Calculated properties

PET-OMat-S (machine-learned potential) run on TiTa2C3 in #164, neutral Ta-on-Ti antisite, 48-atom host supercell, chemical potentials taken from the elemental phases finished: formation energy = 0.31 eV
DFT (r2SCAN) run on Al3CuPt4Sr2 in #115, neutral Al-on-Pt antisite (site 2 of 3), simulation box of 30 atoms finished: density of states within about 0.4 eV of the Fermi level = 0.397 states/eV per atom
DFT (PBEsol) run on ferroelectric rubidium dihydrogen phosphate, neutral missing H atom, 32-atom host supercell, chemical potentials taken from the elemental phases finished: formation energy = 3.22 eV
DFT (PBEsol) run on Cr3Ta4 in #65, substitutional W impurity at the Ta site (15-fold site), 1/16 substitution finished: density of states within about 0.4 eV of the Fermi level = 0.856 states/eV per atom
rev-vdW-DF2 run on Cd3Zn2Te5 in I-4m2 (remark: doubtful: it includes the strain energy of another functional's geometry) finished: formation energy = -0.40 eV/atom
hybrid DFT (HSE06) run on AlRe8Ti2Zr in #156 finished: calculated band gap = 0.00 eV
vdW-DF-C09 run on TiSc4O4Se4 in #12, (100) face, t_film = 19.7 Å (remark: doubtful) finished: work function = 3.96 eV
hybrid DFT (HSE06) run on Zn4LaMg8 in #139 (remark: doubtful) finished: density of states within about 0.4 eV of the Fermi level = 0.273 states/eV per atom
hybrid DFT (HSE06) run on Ru5Nb3B2 in #127, neutral missing Ru atom (4-fold site), simulation box of 40 atoms finished: density of states within about 0.4 eV of the Fermi level = 0.186 states/eV per atom
PET-OMAD-S (machine-learned potential) run on MgCd5S4Te2 in Cm, Cu substituting for Cd (site 3 of 5), 1 in 15 finished: substitution energy = 0.94 eV
vdW-DF3-opt2 run on Hg5SeTe4 in Cm, (010) surface, 9.1 Å film (remark: doubtful: the cells may differ in a second way, such as a distortion that only some of them made, so their differences needn't come from the stated change) finished: ionization potential = 5.15 eV
HISS run on CdAg2SiSe2Te2 in #42, (110) face, t_film = 15.1 Å finished: calculated smallest direct gap = 2.274 eV
HISS run on Pt2RhTi3, (110) film, approximately 8 Å in thickness, {110}-oriented with respect to the parent tetragonal axes finished: calculated band gap = 0.00 eV
DFT (LDA) run on Ni3PtCo in #160, (11-20) face, t_film = 6.4 Å finished: work function = 4.63 eV
hybrid DFT (HSE06) run on ordered PbTe0.5Se0.5 in #51 (remark: doubtful: it includes the strain energy of another functional's geometry) finished: energy of mixing from PbTe and PbSe in the Cmcm structure = 30.14 meV/atom
DFT (PBEsol) run on WVGe4 in #12, (110) face, t_film = 9.1 Å finished: surface energy = 1.84 J/m2
DFT (PBEsol) run on ordered In0.5Al0.5Se in #9, neutral Ar in an interstitial position, simulation box of 32 atoms finished: largest shift of a host atom = 2.497 Å
r2SCANh run on Cu2UP2O10 in #12 (remark: doubtful) finished: calculated widest gap near the Fermi level = 3.042 eV
DFT (r2SCAN) run on SnPd4Sr2Sb3 in #115 finished: lattice constant a = 4.630 Å, lattice constant c = 10.87 Å
DFT (PBEsol) run on ordered Sc0.2In0.4Al0.4N in #8 finished: electron effective mass = 0.26 m_e
DFT (r2SCAN) run on ordered InAs0.4Sb0.6 in #8, (010) face, t_film = 4.5 Å finished: mean distance to the nearest neighbour = 2.663 Å, distance between the film's outermost nuclei = 3.132 Å, shortest distance between two atoms = 2.592 Å
PET-OMat-S+D3(BJ) (machine-learned potential) run on BiCuRb5Sb in #160 finished: transverse speed of sound in a polycrystal = 1.154 km/s, elastic Debye temperature = 112.9 K
DFT (r2SCAN) run on GaPd5Y in #123, neutral missing Y atom, simulation box of 28 atoms finished: density of states within about 0.4 eV of the Fermi level = 0.550 states/eV per atom
DFT (r2SCAN) run on Al2OsB2 in #127 finished: volume = 10.4 Å³/atom
hybrid DFT (HSE06) run on SnCu2Cl6, sheet finished: electron affinity = 4.80 eV
HSE06+D3 run on Y2CI2 in #166 finished: lattice constant a = 3.841 Å, lattice constant c = 31.91 Å, density = 5.421 g/cm³, mean distance to the nearest neighbour = 2.778 Å, mean spacing of the layers = 10.64 Å
DFT (PBEsol) run on TaVWSi6 in Fmm2, (100) surface, 9.1 Å film finished: work function = 4.24 eV
hybrid DFT (HSE06) run on Ba3Ca3As2P4 in P-62m finished: formation energy = -1.18 eV/atom
PBEsol+D3 run on NaPSe3 in #2 finished: calculated band gap = 1.05 eV
DFT (r2SCAN) run on PdPt3Ca2Si4 in #21, substitutional Sb impurity at the Si site (site 2 of 3), 1/12 substitution finished: lattice constant a = 6.020 Å, lattice constant b = 6.003 Å, lattice constant c = 9.854 Å, mean distance from the doped site to its 4 nearest neighbours = 2.615 Å, change in volume per atom = 2.548 %
PBEsol+DMFT run on Cu7Ni3 in #12, (010) face, t_film = 3.5 Å finished: largest lasting moment of a d shell in the paramagnet = 0.492 μB, largest instantaneous moment of a d shell = 0.987 μB, mass enhancement of the quasiparticles = 2.370
r2SCAN+rVV10 run on Hg2CrCs2Br4 in #139 finished: largest spin moment on one atom = 3.603 μB